Computed values

cubic Rb$_{2}$MnF$_{6}$ by GGA-PBEsol (remark: doubtful) -> mean electron mass 8.31 m_e
WMoRu$_{2}$Co$_{4}$ [#38] by GGA-PBEsol -> lattice constant a 4.139 Å, lattice constant b 5.182 Å, lattice constant c 8.979 Å, density 12.38 g/cm³, mean distance to the nearest neighbour 2.519 Å, shortest distance from Co to its first shell of neighbours 2.508 Å
MgGa$_{2}$S$_{2}$Se$_{2}$ [#5] by HSE06@PBE -> calculated smallest direct gap 3.234 eV
Pb3ZrTi2O9 [P4mm], -1% uniaxial strain along [001] by LDA -> hole mass (harmonic mean over directions) 0.483 m_e
Si$_{2}$GeN$_{4}$ [#11], -2.4% biaxial strain in the (100) plane by GFN1-xTB (tight binding) -> hole mass (harmonic mean over directions) 2.009 m_e, energy relative to the unstrained cell 13.81 meV/atom, mean in-plane stress, positive in tension -7.980 GPa
Mg2Zn3O5 [Imm2], +1% biaxial strain in the (001) plane by r2SCAN+D3(BJ) -> calculated smallest direct gap 1.968 eV; vs expt.: Zn0.6Mg0.4O (alloy, wurtzite, P63mc): optical gap 4.35 eV (film, 298 K, approximate, excitonic absorption edge, barrier layers, optical transmittance)
Ga$_{2}$Al$_{2}$Sb$_{3}$As [#160], +0.5% biaxial strain in the (11-20) plane by HSE06@PBE -> calculated smallest direct gap 0.841 eV
Pb3HfNb2O9 [P4/mmm], at 10 GPa by GGA-PBE -> density of states within about 0.4 eV of the Fermi level 0.279 states/eV per atom